- Zn3Si3WO12 (space group R3), Ga substituting for Zn, 1 in 6: HSE06 hybrid DFT lattice constant a 11.04 Å, lattice constant c 7.399 Å, mean distance from the doped site to its 4 nearest neighbours 1.856 Å, change in volume per atom 0.004 %
- PdZr2S4 (space group I41/amd), selenium at the sulfur position (Se_S), 1/16 substitution: DFT (PBEsol) lattice constant a 7.413 Å, lattice constant c 10.38 Å, mean distance from the doped site to its 4 nearest neighbours 2.620 Å, change in volume per atom 0.855 %
- InGaSe2 (space group Pmn21): DFT (PBEsol) lattice constant a 3.967 Å, lattice constant b 4.510 Å, lattice constant c 10.60 Å
- Mg5Si3 (space group I4/mcm), lead at the silicon position (Pb_Si) (5-fold site), 4.17% Pb doping: DFT (PBEsol) lattice constant a 6.776 Å, lattice constant c 13.51 Å, mean distance from the doped site to its nearest neighbour 2.652 Å, change in volume per atom 1.089 %
- LaTaO4 (lanthanum tantalate) (space group Cmc21), yttrium at the tantalum position (Y_Ta), 1/4 substitution: HSE06 hybrid DFT lattice constant a 3.942 Å, lattice constant b 14.62 Å, lattice constant c 5.841 Å, mean distance from the doped site to its 6 nearest neighbours 2.247 Å, change in volume per atom 2.339 %
- Ga3Co2 (space group P-3m1), mercury at the gallium position (Hg_Ga) (11-fold site), 11.1% Hg doping: r2SCAN meta-GGA lattice constant a 4.066 Å, lattice constant c 4.964 Å, mean distance from the doped site to its 11 nearest neighbours 2.803 Å, change in volume per atom 6.390 %
- tetragonal magnesium orthotitanate, arsenic at the magnesium position (As_Mg) (6-fold site), 1/8 substitution: HSE06 hybrid DFT lattice constant a 6.008 Å, lattice constant c 8.526 Å, mean distance from the doped site to its 6 nearest neighbours 2.162 Å, change in volume per atom 2.960 %
- NaCl-type scandium monosulfide: r2SCAN meta-GGA lattice constant a 5.218 Å [experimental value: a = 5.165 Å (NaCl type)]